DFT results

PBE0-D3(BJ) on r2SCAN+rVV10 geometries gives one Kr atom in amorphous Al3O3N (remark: not checked against measurements; a learned potential made the glass) a solution energy at the most stable site (relative to the free gas, negative if bound, median of 5 cells) of 2.03 eV.
r2SCAN on r2SCAN+rVV10 geometries gives one He atom in Y2Si2O7 glass (remark: not checked against measurements; a learned potential made the glass) a solution energy at the most stable site (relative to the free gas, negative if bound, median of 5 cells) of 0.10 eV.